Computed values

1. V3Al2C (P4132), B substituting for C, 1 in 4: DFT (LDA) density of states within about 0.4 eV of the Fermi level 0.545 states/eV per atom
2. tetragonal V₈N (P4₂/mnm): DFT (PBEsol) density of states within about 0.4 eV of the Fermi level 1.029 states/eV per atom, shear modulus (Hill average) 71.02 GPa, Young's modulus (Hill average) 192.2 GPa, elastic constant C11 309.6 GPa, elastic constant C12 187.1 GPa, elastic constant C13 154.1 GPa
3. TiNi2Pd (P4/mmm): PBEsol+DMFT largest lasting moment of a d shell in the paramagnet 0.135 μB, largest instantaneous moment of a d shell 1.613 μB, mass enhancement of the quasiparticles 1.226
4. trigonal MnFe₂Ni (P3m1), Fe_Ni×, 36-atom cell: DFT (PBEsol) density of states within about 0.4 eV of the Fermi level 1.294 states/eV per atom, spin polarisation near the Fermi level -2.15 %, net spin moment of the cell 10.22 μB, largest spin moment on one atom 1.911 μB